Computed values

1. MnZnCr3AlSe8 (R3m): MACE-MPA-0 (machine-learned potential) bulk modulus 66 GPa
2. Rb2NaHgF6 (I4/m), Cs substituting for Rb, 10% Cs: DFT-PBEsol unit-cell parameter a 6.172 Å, unit cell dimension c 8.978 Å, average of the 12 shortest interatomic distances from the doping site 3.171 Å, ΔV_atom/V_atom 0.636 %
3. δ1-MoN, point defect Br_N, doped with 5.56% bromine: DFT (LDA) average DOS within approximately ±0.4 eV of the Fermi level 0.562 states/eV per atom
4. Ge2Si5 (I-4m2), point defect V_Ge^{×} (site 1 of 2), 70-site supercell: DFT-HSE06 net μ_spin per cell 0.000 μB, maximum local spin moment 0.000 μB